Computed values

Q: What does transition-state theory on optB88-vdW//r2SCAN+rVV10 give for the reaction O-H* + MoCl5 → O-MoCl4* + HCl (with that O pulled off the surface) on m-HfO₂(-111) with surface hydroxyls present as bridging OH (2.3 nm⁻²) and terminal OH (2.3 nm⁻²) (1.31 nm² cell, gas at 10 Pa) (remark: r2SCAN+rVV10 missed its lab check on sticking probabilities; a lower path may exist; other bonds change too; with estimated vibrations)?
A: The log10 k_r (reverse reaction, k_r in s⁻¹) at 250 °C is -0.5 and the log10 of the reaction probability at 250 °C is 0.0.